First-principles data

crystal	symmetry	case	functional	remark	result
K4BeAs2	R-3m	-	PBEsol, with HSE06's band energies	-	acoustic phonons' share of the electrons' resistance, to the nearest 5% 0.00 %; momentum relaxation time of electrons 16 fs; electron mobility from full matrix elements, along the best axis 99 cm²/(V s); size of the Seebeck coefficient with 10¹⁸ electrons per cm³, by that model 330 μV/K; electrons' density-of-states mass on HSE06's bands 0.28 mₑ; electron mobility in the basal plane, where the crystal is tetragonal, trigonal or hexagonal 99 cm²/(V s)
BaGa2O4	P63	-	HSE06, of the electrons alone, at long wavelengths	-	birefringence 0.023; refractive index 1.754
IrBi3	Pnma	-	r²SCAN	-	density 11.76 g/cm³; energy above competing phases 81 meV/atom; cohesive energy 3.46 eV/atom; states at Fermi level 0.36 per eV per atom
SrAl2O4	P21/c	(100) surface	r²SCAN	-	ionization energy 4.65 eV
W2Mo3Si3	Ibam	-	r²SCAN	metallic, and in good metals electrons carry most of the heat	Debye mean of the sound speeds 3.93 km/s; highest sound speed in any direction 6.75 km/s; lowest sound speed in any direction 3.27 km/s; acoustic impedance of a polycrystal 69.7 MRayl; least lattice thermal conductivity at 300 K by Cahill's model 1.08 W/(m K)
CaCuSi2	P21/m	-	time-dependent r2SCAN	-	main peak of electron energy loss by TDDFT 15.9 eV
SrCaMgBi2	Cmc21	-	r2SCAN+rVV10	-	bulk modulus 35 GPa
In2GeSe	I-42d	-	Boltzmann equation in r2SCAN+rVV10	-	share of the lattice thermal conductivity that is tunnelling between modes at 300 K by the Boltzmann equation in r2SCAN 2.00 %; ratio of the best direction's lattice thermal conductivity to the worst's at 300 K by the Boltzmann equation in r2SCAN 1.05; lattice thermal conductivity in its worst direction at 300 K by the Boltzmann equation in r2SCAN 6.21 W/(m K); mean width of the phonons, as a share of their frequency, at 300 K by the Boltzmann equation in r2SCAN 1.60 %; mean lattice thermal conductivity in r2SCAN with dispersion forces at 300 K 6.43 W/(m K)
Zr3Sn	Pm-3m	-	r²SCAN	-	net magnetic moment 0.00 μB/atom
ScB3O6	Ibam	-	DD-r2SCANH	-	calculated band gap 7.47 eV
La4Ni2InB6	R-3m	-	PBEsol	-	shear modulus 72 GPa; Young's modulus 171 GPa
Sr2PbO4-type dicadmium stannate	-	-	r²SCAN	-	electronic permittivity 4.72; lowest optical vibration at Γ 77 cm⁻¹; highest vibration at Γ, with the longitudinal shift 611 cm⁻¹; lowest polar vibration 94 cm⁻¹; static birefringence 0.419